Calculated properties

HSE06 hybrid DFT gives cubic ScZrCo₂ in Fm3̄m (remark: doubtful) a density of states within about 0.4 eV of the Fermi level of 0.370 states/eV per atom and a largest spin moment on one atom of 1.576 μB.

r2SCAN meta-GGA predicts that tetragonal RhPd₁₂Ag₃ in P4/mmm (remark: doubtful) has a density of states within about 0.4 eV of the Fermi level of 0.970 states/eV per atom and a spin polarisation near the Fermi level of -27.46 %.

DFT-LDA gives rhombohedral Hf₃Ta₃Zr₂V in R3 a density of states within about 0.4 eV of the Fermi level of 1.308 states/eV per atom.

AM05 predicts that Sc substituting for Mg in Ca2MgCu4 in I4/mcm (1 in 4) has a density of states within about 0.4 eV of the Fermi level of 0.538 states/eV per atom.